DFT results

In5AlN3Sb3 (space group Pm) by PBE -> electronic DOS in a window of about ±0.4 eV centered on the Fermi energy 0.221 states/eV per atom